Computed values

Crystal	Theory	Remark	Energy of reaction with all species adsorbed separately [eV]
CH3CH2CH2C* → CH3CH2CHC* + H* on Ir(100)	optB88-vdW//rev-vdW-DF2	not checked against measurements	-0.03